Relaxed structures from a DFT study of Pd on Ga's site in GaAs (F-43m)

They can include metastable forms, forms that only their symmetry keeps from distorting, and reference structures, such as a clean host or a free molecule. Many lattices were held, and may come from another functional. Learned potentials proposed many of the starting structures, and made any amorphous part.

A supercell with the defect (108 As, 107 Ga and 1 Pd atoms, charge -1, net moment 2 μB), relaxed in HSE06:
216
Lattice="0 0 -17.0037 17.0042 0 0 0 -17.0043 0" pbc="T T T"
Ga 2.832 -14.172 -16.998
Ga 0.001 -11.33 -16.996
Ga 5.667 -11.336 -17
Ga 11.339 -11.329 -17.001
Ga 2.832 -8.5 -16.996
Ga 8.504 -8.5 -16.998
Ga 14.18 -8.491 -16.991
Ga 5.662 -5.669 -16.996
Ga 17.002 -5.667 -16.99
Ga 2.822 -2.844 -16.991
Ga 5.661 -0.003 -17.001
As 1.415 -15.591 -15.585
As 7.079 -15.585 -15.588
As 12.746 -15.576 -15.593
As 4.248 -12.752 -15.585
As 15.587 -12.751 -15.584
As 9.917 -12.747 -15.589
As 1.412 -9.909 -15.576
As 7.084 -9.917 -15.585
As 12.756 -9.914 -15.583
As 4.24 -7.081 -15.576
As 9.922 -7.084 -15.586
As 15.583 -7.072 -15.569
As 7.082 -4.251 -15.584
As 1.403 -4.248 -15.568
As 12.718 -4.239 -15.623
As 4.246 -1.421 -15.583
As 9.908 -1.41 -15.593
As 15.576 -1.384 -15.621
Ga 8.495 -17.002 -14.171
Ga 14.161 -16.999 -14.179
Ga 0 -14.172 -14.167
Ga 5.663 -14.171 -14.167
Ga 11.334 -14.163 -14.17
Ga 2.833 -11.332 -14.166
Ga 8.503 -11.332 -14.167
Ga 14.177 -11.327 -14.163
Ga 5.663 -8.502 -14.166
Ga 11.351 -8.49 -14.159
Ga 8.504 -5.668 -14.167
Ga 14.152 -5.612 -14.19
Ga 5.659 -2.841 -14.163
Ga 11.33 -2.825 -14.179
Ga 16.947 -2.821 -14.187
Ga 2.821 -0.016 -14.158
Ga 0.017 -8.467 -14.134
Ga 2.8 -5.685 -14.134
As 4.246 -15.593 -12.753
As 9.907 -15.575 -12.758
As 15.586 -15.592 -12.754
As 1.416 -12.752 -12.751
As 7.086 -12.755 -12.754
As 12.755 -12.751 -12.753
As 9.924 -9.915 -12.753
As 7.084 -7.085 -12.751
As 12.775 -7.071 -12.756
As 9.923 -4.25 -12.754
As 15.542 -4.211 -12.809
As 1.402 -1.441 -12.755
As 7.083 -1.419 -12.753
As 12.723 -1.387 -12.764
As 4.262 -9.931 -12.748
As 15.592 -9.91 -12.748
As 1.409 -7.077 -12.678
As 4.242 -4.256 -12.748
Pd 16.956 -5.614 -11.373
Ga 14.162 -2.827 -11.396
Ga 11.321 -16.989 -11.343
Ga 2.832 -14.173 -11.334
Ga 8.498 -14.166 -11.337
Ga 14.173 -14.172 -11.336
Ga 0.005 -11.328 -11.331
Ga 5.674 -11.342 -11.334
Ga 11.344 -11.33 -11.334
Ga 2.84 -8.507 -11.34
Ga 8.505 -8.501 -11.334
Ga 14.208 -8.467 -11.317
Ga 5.659 -5.673 -11.331
Ga 11.352 -5.667 -11.338
Ga 2.8 -2.873 -11.315
Ga 8.504 -2.837 -11.336
Ga -0.001 -0.017 -11.338
Ga 5.662 -0.007 -11.334
As 1.415 -15.593 -9.922
As 7.085 -15.591 -9.92
As 12.755 -15.592 -9.921
As 4.254 -12.758 -9.917
As 9.924 -12.753 -9.92
As 15.589 -12.753 -9.919
As 1.426 -9.922 -9.909
As 7.09 -9.923 -9.917
As 12.765 -9.909 -9.923
As 4.255 -7.094 -9.909
As 9.925 -7.083 -9.922
As 15.665 -7.084 -9.916
As 1.422 -4.331 -9.911
As 7.085 -4.253 -9.919
As 12.776 -4.25 -9.934
As 4.242 -1.428 -9.923
As 9.923 -1.419 -9.921
As 15.586 -1.442 -9.934
Ga 0.002 -14.173 -8.504
Ga 5.669 -14.175 -8.502
Ga 11.342 -14.173 -8.505
Ga 2.835 -11.34 -8.501
Ga 8.507 -11.338 -8.502
Ga 14.174 -11.332 -8.502
Ga 5.673 -8.504 -8.501
Ga 11.344 -8.501 -8.504
Ga 17 -8.514 -8.488
Ga 2.851 -5.665 -8.484
Ga 8.505 -5.67 -8.504
Ga 14.207 -5.686 -8.533
Ga 0.021 -2.872 -8.533
Ga 5.665 -2.837 -8.502
Ga 11.352 -2.846 -8.515
Ga 2.833 -0.007 -8.503
Ga 8.505 -0.005 -8.505
Ga 14.182 -0.017 -8.516
As 4.251 -15.591 -7.086
As 9.92 -15.588 -7.089
As 15.587 -15.593 -7.091
As 1.419 -12.758 -7.082
As 7.087 -12.755 -7.085
As 12.755 -12.753 -7.088
As 4.254 -9.922 -7.082
As 9.924 -9.919 -7.086
As 15.59 -9.935 -7.069
As 1.428 -7.095 -7.079
As 7.09 -7.087 -7.082
As 12.764 -7.082 -7.094
As 4.269 -4.253 -7.066
As 9.925 -4.251 -7.09
As 15.593 -4.256 -7.092
As 1.414 -1.427 -7.093
As 7.086 -1.418 -7.087
As 12.757 -1.421 -7.091
Ga 2.835 -14.175 -5.667
Ga 8.504 -14.172 -5.669
Ga 14.173 -14.172 -5.673
Ga 0.002 -11.345 -5.66
Ga 5.669 -11.338 -5.667
Ga 11.34 -11.336 -5.669
Ga 2.836 -8.505 -5.662
Ga 8.507 -8.503 -5.667
Ga 14.173 -8.503 -5.671
Ga 0.005 -5.673 -5.676
Ga 5.678 -5.671 -5.658
Ga 11.343 -5.67 -5.674
Ga 2.835 -2.837 -5.67
Ga 8.505 -2.837 -5.673
Ga 14.177 -2.841 -5.676
Ga 0.002 -0.007 -5.674
Ga 5.668 -0.003 -5.669
Ga 11.339 -0.003 -5.676
As 1.416 -15.59 -4.251
As 7.084 -15.587 -4.252
As 12.751 -15.585 -4.258
As 9.919 -12.752 -4.253
As 12.754 -9.918 -4.252
As 9.923 -7.085 -4.252
As 15.589 -7.085 -4.252
As 1.417 -4.253 -4.251
As 12.755 -4.251 -4.253
As 4.25 -1.417 -4.251
As 9.918 -1.415 -4.257
As 15.587 -1.419 -4.253
As 4.251 -12.755 -4.249
As 15.586 -12.756 -4.249
As 1.419 -9.924 -4.245
As 7.087 -9.919 -4.25
As 4.255 -7.087 -4.245
As 7.089 -4.249 -4.248
Ga 14.169 -17.002 -2.842
Ga 0 -14.166 -2.837
Ga 5.667 -14.172 -2.832
Ga 11.337 -14.169 -2.836
Ga 2.835 -11.338 -2.828
Ga 8.503 -11.335 -2.833
Ga 14.172 -11.333 -2.833
Ga 0.002 -8.501 -2.831
Ga 5.669 -8.503 -2.828
Ga 11.34 -8.501 -2.833
Ga 2.833 -5.67 -2.831
Ga 8.498 -5.668 -2.837
Ga 14.172 -5.668 -2.833
Ga 0 -2.836 -2.833
Ga 5.664 -2.836 -2.833
Ga 11.334 -2.833 -2.842
Ga 2.832 -0.004 -2.832
Ga 8.501 -0.001 -2.836
As 4.248 -15.587 -1.416
As 9.916 -15.584 -1.421
As 15.582 -15.575 -1.43
As 1.416 -12.753 -1.412
As 7.083 -12.752 -1.417
As 12.751 -12.748 -1.419
As 4.25 -9.919 -1.412
As 9.919 -9.916 -1.416
As 15.587 -9.916 -1.413
As 1.415 -7.083 -1.412
As 7.085 -7.084 -1.413
As 12.754 -7.084 -1.415
As 4.247 -4.251 -1.413
As 9.906 -4.246 -1.43
As 15.586 -4.25 -1.414
As 1.416 -1.418 -1.414
As 7.079 -1.415 -1.419
As 12.746 -1.41 -1.429
Ga 11.333 -17.001 -0.003
Ga 16.998 -16.987 -0.017
Ga 8.5 -14.169 0.001
Ga 14.169 -14.163 -0.002
Ga 11.318 -5.662 -0.018
Ga 8.495 -2.833 -0.002
Ga 14.161 -2.825 -0.007

A supercell with the defect (108 As, 107 Ga and 1 Pd atoms, charge -1), relaxed in HSE06:
216
Lattice="0 0 -17.0037 17.0042 0 0 0 -17.0043 0" pbc="T T T"
Ga 2.792 -14.284 -16.982
Ga 5.646 -11.353 -17
Ga 11.355 -5.654 -16.998
Ga 0.003 -5.62 -17
Ga 14.205 -2.726 -16.966
Pd 17.002 -0.069 -17
Ga 11.333 0.001 -17.002
As 1.454 -15.781 -15.556
As 7.09 -15.584 -15.587
As 12.737 -15.588 -15.576
As 4.224 -12.794 -15.598
As 15.596 -12.829 -15.607
As 9.915 -12.74 -15.588
As 1.408 -9.936 -15.596
As 7.069 -9.918 -15.591
As 12.772 -9.933 -15.591
As 4.232 -7.072 -15.591
As 9.932 -7.089 -15.59
As 15.595 -7.067 -15.594
As 7.091 -4.265 -15.588
As 1.402 -4.173 -15.6
As 12.773 -4.216 -15.592
As 4.277 -1.419 -15.572
As 9.915 -1.42 -15.586
As 15.536 -1.262 -15.499
Ga 0.023 -14.282 -14.214
Ga 5.671 -14.169 -14.169
Ga 11.329 -14.164 -14.175
Ga 2.824 -11.361 -14.18
Ga 14.194 -11.38 -14.194
Ga 8.498 -11.325 -14.174
Ga 0 -8.502 -14.184
Ga 5.65 -8.498 -14.178
Ga 11.352 -8.511 -14.177
Ga 8.505 -5.683 -14.172
Ga 2.81 -5.625 -14.194
Ga 14.176 -5.65 -14.174
Ga 5.681 -2.844 -14.171
Ga 11.328 -2.84 -14.166
Ga 16.966 -2.75 -14.182
Ga 8.502 0 -14.168
Ga 14.078 -17 -14.08
Ga 2.908 -0.014 -14.098
As 9.914 -15.583 -12.75
As 1.406 -12.794 -12.78
As 12.755 -12.756 -12.755
As 7.085 -12.743 -12.756
As 4.238 -9.928 -12.765
As 9.923 -9.914 -12.757
As 15.59 -9.933 -12.773
As 1.413 -7.072 -12.772
As 7.078 -7.093 -12.757
As 12.762 -7.083 -12.762
As 9.914 -4.264 -12.753
As 4.25 -4.25 -12.754
As 15.592 -4.233 -12.758
As 4.296 -15.577 -12.707
As 15.568 -15.592 -12.73
As 1.431 -1.42 -12.728
As 7.091 -1.422 -12.749
As 12.693 -1.433 -12.694
Ga 0.003 -11.353 -11.358
Ga 2.826 -8.498 -11.354
Ga 14.177 -8.51 -11.351
Ga 11.305 -16.999 -11.304
Ga 2.835 -14.169 -11.332
Ga 8.499 -14.165 -11.339
Ga 14.172 -14.162 -11.324
Ga 5.663 -11.331 -11.341
Ga 11.34 -11.334 -11.342
Ga 8.501 -8.503 -11.338
Ga 5.662 -5.672 -11.341
Ga 11.34 -5.675 -11.339
Ga 16.998 -5.663 -11.345
Ga 2.833 -2.844 -11.323
Ga 8.504 -2.841 -11.335
Ga 14.166 -2.841 -11.327
Ga 0.001 -0.002 -11.329
Ga 5.692 -0.007 -11.312
As 1.417 -15.584 -9.914
As 7.094 -15.58 -9.91
As 12.749 -15.583 -9.913
As 4.248 -12.743 -9.918
As 9.92 -12.748 -9.923
As 15.588 -12.741 -9.914
As 1.413 -9.918 -9.935
As 7.083 -9.919 -9.921
As 12.755 -9.913 -9.925
As 4.247 -7.093 -9.926
As 9.919 -7.087 -9.919
As 15.589 -7.091 -9.928
As 1.416 -4.265 -9.913
As 7.082 -4.258 -9.922
As 12.753 -4.263 -9.913
As 4.255 -1.422 -9.913
As 9.906 -1.425 -9.904
As 15.585 -1.421 -9.913
Ga 8.501 -17.002 -8.503
Ga 0 -14.165 -8.501
Ga 5.665 -14.165 -8.504
Ga 11.336 -14.162 -8.501
Ga 2.83 -11.325 -8.506
Ga 8.501 -11.335 -8.503
Ga 14.172 -11.321 -8.499
Ga -0.002 -8.504 -8.502
Ga 5.665 -8.503 -8.502
Ga 11.338 -8.502 -8.501
Ga 2.832 -5.683 -8.499
Ga 8.503 -5.669 -8.501
Ga 14.174 -5.68 -8.502
Ga 0.001 -2.84 -8.501
Ga 5.668 -2.841 -8.5
Ga 11.339 -2.84 -8.499
Ga 2.836 0 -8.501
Ga 14.169 0.001 -8.5
As 4.254 -15.583 -7.09
As 9.905 -15.578 -7.099
As 15.586 -15.583 -7.088
As 1.415 -12.74 -7.089
As 7.081 -12.748 -7.085
As 12.752 -12.74 -7.09
As 4.247 -9.914 -7.081
As 9.919 -9.918 -7.085
As 15.589 -9.912 -7.074
As 1.414 -7.089 -7.072
As 7.084 -7.087 -7.085
As 12.756 -7.089 -7.079
As 4.251 -4.264 -7.09
As 9.922 -4.256 -7.082
As 15.588 -4.26 -7.086
As 1.418 -1.42 -7.089
As 7.1 -1.425 -7.098
As 12.751 -1.419 -7.087
Ga 5.7 -16.999 -5.699
Ga 2.828 -14.164 -5.676
Ga 8.502 -14.162 -5.668
Ga 14.165 -14.162 -5.675
Ga 5.662 -11.334 -5.664
Ga 11.34 -11.328 -5.664
Ga 16.997 -11.343 -5.655
Ga 2.827 -8.511 -5.652
Ga 8.502 -8.502 -5.666
Ga 14.177 -8.492 -5.65
Ga 5.665 -5.675 -5.664
Ga 11.343 -5.668 -5.661
Ga 2.839 -2.84 -5.676
Ga 8.505 -2.84 -5.665
Ga 14.178 -2.835 -5.67
Ga 0.002 0.001 -5.671
Ga 11.309 -0.001 -5.695
Ga 0.006 -5.654 -5.649
As 1.429 -15.587 -4.268
As 7.091 -15.583 -4.255
As 12.7 -15.57 -4.305
As 9.914 -12.74 -4.252
As 7.091 -4.263 -4.251
As 4.311 -1.434 -4.311
As 9.917 -1.419 -4.253
As 15.573 -1.403 -4.261
As 4.248 -12.756 -4.25
As 15.592 -12.774 -4.244
As 1.413 -9.933 -4.232
As 7.079 -9.913 -4.249
As 12.762 -9.919 -4.242
As 4.242 -7.083 -4.242
As 9.925 -7.089 -4.248
As 15.591 -7.068 -4.229
As 1.411 -4.217 -4.231
As 12.757 -4.245 -4.247
Ga 2.923 -17.003 -2.926
Ga 14.105 -16.977 -2.902
Ga 16.954 -14.262 -2.81
Ga 5.679 -14.162 -2.832
Ga 11.33 -14.162 -2.839
Ga 2.81 -11.379 -2.81
Ga 14.174 -11.355 -2.83
Ga 8.505 -11.321 -2.832
Ga 0 -8.502 -2.818
Ga 5.652 -8.51 -2.827
Ga 11.353 -8.492 -2.826
Ga 8.502 -5.68 -2.831
Ga 2.83 -5.65 -2.828
Ga 14.197 -5.62 -2.808
Ga 5.677 -2.841 -2.838
Ga 11.334 -2.835 -2.826
Ga 0.038 -2.725 -2.796
Ga 8.504 0.001 -2.835
As 15.552 -15.73 -1.455
As 1.506 -1.259 -1.465
As 4.274 -15.593 -1.435
As 9.916 -15.583 -1.418
As 1.397 -12.829 -1.407
As 12.761 -12.774 -1.412
As 7.09 -12.741 -1.417
As 4.231 -9.933 -1.414
As 9.93 -9.912 -1.415
As 15.594 -9.937 -1.41
As 1.409 -7.067 -1.409
As 7.076 -7.091 -1.415
As 12.775 -7.068 -1.412
As 9.918 -4.26 -1.416
As 4.245 -4.233 -1.412
As 15.607 -4.17 -1.397
As 7.091 -1.421 -1.419
As 12.742 -1.403 -1.431
Ga 14.195 -14.261 -0.05
Ga 8.503 -14.165 0
Ga 0 -11.384 0
Ga 11.349 -11.343 -0.007
Ga 2.82 -8.502 0
Ga 8.502 -8.504 -0.002
Ga 14.185 -8.502 0
Ga 5.658 -5.663 -0.006
Ga 8.503 -2.84 0.001
Ga 2.82 -2.748 -0.038
Ga 5.675 -0.002 0
